Simulation summary

CsTbS2 in R-3m, negative charge carriers (e⁻) by DFT-HSE06 => highest power factor normalised by the relaxation time at 300 K 11 ×10¹⁰ W/(m K² s), highest power factor normalised by the relaxation time at 600 K 30 ×10¹⁰ W/(m K² s), highest power factor normalised by the relaxation time at 900 K 55 ×10¹⁰ W/(m K² s)
Ca2MgAs2 in Cmc2_1 by r2SCAN and r2SCAN+rVV10 (remark: signs depend on the cell's orientation) => bare electronic contribution to r23 0.69 pm/V, bare electronic contribution to r42 0.70 pm/V, bare electronic contribution to r13 -0.32 pm/V, bare electronic contribution to r51 -0.33 pm/V, bare electronic contribution to r33 0.35 pm/V